{"compound": "Ba2Mn2Fe7GaO16", "space_group": "P2", "method": "r2SCAN+U", "density [g/cm³]": 5.03, "energy above competing phases [meV/atom]": 34}
{"compound": "aluminum azide (Al(N3)3)", "space_group": "No. 148", "method": "r2SCAN meta-GGA", "density [g/cm³]": 1.26, "energy above competing phases [meV/atom]": 569, "cohesive energy [eV/atom]": 4.44}
{"compound": "IrP2O5", "space_group": "No. 5", "method": "r2SCAN+rVV10", "density [g/cm³]": 5.72, "energy above competing phases [meV/atom]": 99, "cohesive energy [eV/atom]": 5.41, "states at Fermi level [per eV per atom]": 0.14}
{"compound": "HfMoFe4Ga2", "space_group": "No. 123", "method": "r2SCAN meta-GGA", "density [g/cm³]": 9.72, "energy above competing phases [meV/atom]": 149, "cohesive energy [eV/atom]": 4.63, "states at Fermi level [per eV per atom]": 0.45}
{"compound": "ZrGe3", "space_group": "Cmcm", "method": "r2SCAN meta-GGA", "density [g/cm³]": 6.49, "energy above competing phases [meV/atom]": 161, "cohesive energy [eV/atom]": 4.64, "states at Fermi level [per eV per atom]": 0.29}
{"compound": "Y2PtAs2", "space_group": "No. 166", "method": "r2SCAN meta-GGA", "density [g/cm³]": 7.82, "energy above competing phases [meV/atom]": 17, "cohesive energy [eV/atom]": 5.47, "states at Fermi level [per eV per atom]": 0.19}
{"compound": "FeCuAsI", "space_group": "No. 12", "method": "r2SCAN+rVV10", "density [g/cm³]": 6.07, "energy above competing phases [meV/atom]": 195, "cohesive energy [eV/atom]": 3.39, "states at Fermi level [per eV per atom]": 0.28}
{"compound": "BiCu3SnS4", "space_group": "P3m1", "method": "r2SCAN+rVV10", "density [g/cm³]": 6.12, "energy above competing phases [meV/atom]": 104, "cohesive energy [eV/atom]": 3.70, "states at Fermi level [per eV per atom]": 0.04}
{"compound": "iron(II,III) oxide (Fe3O4)", "space_group": "No. 74", "method": "r2SCAN+U", "density [g/cm³]": 5.05, "energy above competing phases [meV/atom]": 19, "lab value": "Fe3O4 (cubic, Fd-3m): density 5.17 g/cm³ (298 K)"}
{"compound": "Mg3BeO4", "space_group": "Pca21", "method": "r2SCAN meta-GGA", "density [g/cm³]": 3.40, "energy above competing phases [meV/atom]": 72, "cohesive energy [eV/atom]": 5.44}
{"compound": "Sr2VO4F", "space_group": "No. 57", "method": "r2SCAN meta-GGA", "density [g/cm³]": 3.79, "energy above competing phases [meV/atom]": 72, "cohesive energy [eV/atom]": 5.85}
{"compound": "ReFeNi2", "space_group": "No. 2", "method": "r2SCAN meta-GGA", "density [g/cm³]": 12.46, "energy above competing phases [meV/atom]": 78, "cohesive energy [eV/atom]": 5.42, "states at Fermi level [per eV per atom]": 0.74}
{"compound": "Ni2InGaO5", "space_group": "P-1", "method": "r2SCAN+U", "density [g/cm³]": 6.45, "energy above competing phases [meV/atom]": 36}
{"compound": "Lu2TiO5", "space_group": "No. 82", "method": "r2SCAN+U", "density [g/cm³]": 8.06}
{"compound": "CrCoIrPdPtZn3", "space_group": "P4/nmm", "method": "r2SCAN meta-GGA", "density [g/cm³]": 12.30, "energy above competing phases [meV/atom]": 81, "cohesive energy [eV/atom]": 4.01, "states at Fermi level [per eV per atom]": 0.46}
{"compound": "Ga2IrO5", "space_group": "No. 15", "method": "r2SCAN meta-GGA", "density [g/cm³]": 8.57, "energy above competing phases [meV/atom]": 77, "cohesive energy [eV/atom]": 4.96, "states at Fermi level [per eV per atom]": 0.17}